Compound  System  Method  Remark  Result
N-doped amorphous Ga-Zn-O (one N_O, Ga:Zn = 1:1)  at an O site originally bonded to Ga at 1.83 Å, Ga at 1.84 Å, Zn at 1.98 Å  HSE06  a learned potential made the glass; not checked against measurements, and a related check on crystals missed; a single hole may be bound too weakly; one site in one model  effective correlation energy U 1.20 eV
one N atom replacing one O atom in a-InGaZnO$_{4}$  at an O site originally bonded to Zn at 1.97 Å, In at 2.06 Å, In at 2.20 Å, In at 2.21 Å  DD-PBE0  a learned potential made the glass; not checked against measurements, and a related check on crystals missed; a single hole may be bound too weakly; one site in one model  effective correlation energy U 0.60 eV
interstitial oxygen in amorphous indium gallium zinc oxide (In:Ga:Zn = 1:2:1)  at a site where it rests at charge 0 as a peroxide ion, with O bonded to Zn at 2.08 Å, Ga at 2.17 Å, In at 2.22 Å, and O bonded to Ga at 2.12 Å, In at 2.18 Å  DD-PBE0  a learned potential made the glass; not checked against measurements, and a related check on crystals missed; a single hole may be bound too weakly; one site in one model; a lower form of another sort isn't counted  effective correlation energy U -1.23 eV
missing O atom near the interface of amorphous SiO$_{2}$ with amorphous InGaZnO$_{4}$, atomistic model 2  3.0 Å into the amorphous SiO2 from interface 2, at a site bonded to 2 Si  HISS  one site in one model; a nearby site is lower; a lower state of another sort isn't counted; the same calculation in HSE06 missed its lab check  effective correlation energy U_eff at charge state +1 -1.76 eV
interstitial molecular O$_{2}$ in amorphous In-Ga-Zn-O with In:Ga:Zn of 2:3:1  at a site beside a void where it rests at charge 0 as a triplet O2 molecule, with O bonded to In at 2.53 Å, and O bonded to no metal  DD-PBE0  a learned potential made the glass; not checked against measurements, and a related check on crystals missed; one site in one model  effective correlation energy U 0.35 eV
interstitial O in amorphous In-Zn oxide (In:Zn = 5:1)  at a site where it rests at charge 0 as a peroxide ion, with O bonded to Zn at 2.05 Å, In at 2.30 Å, In at 2.37 Å, and O bonded to In at 2.12 Å, In at 2.23 Å, In at 2.39 Å  r2SCAN  a learned potential made the glass; not checked against measurements, and a related check on crystals missed; a single hole may be bound too weakly; one site in one model; includes a lasting rearrangement of the glass; in a larger cell the conduction band may take its electrons  effective correlation energy U 0.88 eV
V_Si near the Si$_{4}$O$_{5}$N$_{2}$/Si(001) interface  8.9 Å into the Si from interface 2, at a site bonded to 4 Si  r2SCAN  one site in one model; a nearby site is lower; a lower state of another sort isn't counted; the defect moves or rebonds away from this site; the same calculation in HSE06 missed its lab check  effective correlation energy U_eff at charge state -2 0.59 eV
SiO2 on Si(001) under 1.5% biaxial compression  Si dangling bond (backed by three Si, a model of the Pb1 centre) near the interface, 1.0 Å into the Si from interface 1  HSE06  one site in one model; this method failed its lab check  effective correlation energy U_eff at charge state 0 0.92 eV
O_i in a-Ga-Zn-O (Ga:Zn = 2:1)  at a site where it rests at charge 0 as a peroxide ion, with O bonded to Ga at 1.94 Å, Ga at 1.96 Å, and O bonded to Ga at 1.89 Å, Zn at 2.33 Å  HSE06 (relaxed in HSE06)  a learned potential made the glass; not checked against measurements, and a related check on crystals missed; one site in one model  effective correlation energy U 0.03 eV
N-doped amorphous Ga-Zn-O (one N_O, Ga:Zn = 5:1)  at an O site originally bonded to Ga at 1.83 Å, Ga at 1.86 Å, Ga at 1.93 Å  HSE06  a learned potential made the glass; not checked against measurements, and a related check on crystals missed; a single hole may be bound too weakly; one site in one model; includes a lasting rearrangement of the glass  effective correlation energy U 0.25 eV
substitutional N at the O site in a-InGaZnO with In:Ga:Zn = 1:3:2  at an O site originally bonded to Ga at 1.86 Å, Ga at 1.87 Å, Ga at 2.19 Å, In at 2.30 Å  HSE06  a learned potential made the glass; not checked against measurements, and a related check on crystals missed; a single hole may be bound too weakly; one site in one model; includes a lasting rearrangement of the glass  effective correlation energy U -0.72 eV
N on O's site in amorphous In-Ga-Zn oxide (In:Ga:Zn = 4:1:1)  at an O site originally bonded to Ga at 1.98 Å, In at 2.11 Å, In at 2.23 Å, In at 2.43 Å  r2SCAN  a learned potential made the glass; not checked against measurements, and a related check on crystals missed; a single hole may be bound too weakly; one site in one model  effective correlation energy U 0.03 eV